Calculated properties

| crystal | case | functional | remark | principal ⁵¹V hyperfine value (smallest in size) [MHz] | principal ⁵¹V hyperfine value (middle in size) [MHz] | principal ⁵¹V hyperfine value (largest in size) [MHz] | core-polarization part of the isotropic ⁵¹V hyperfine coupling [MHz] |
|---|---|---|---|---|---|---|---|
| 4H-silicon carbide | vanadium incorporated on the silicon sublattice complexed with phosphorus incorporated on the silicon sublattice, 4H polytype, charge 0, spin 1, on the quasi-cubic site of Si and the quasi-cubic site of Si, about C1 symmetry, nucleus: V with 4 C at 2.01 to 2.06 Å, part of the defect and with the most spin | HSE06 | transition-metal guests' couplings missed their lab check; the orbital term is left out, and may be large | -54.5 | -70.4 | -84.8 | -231 |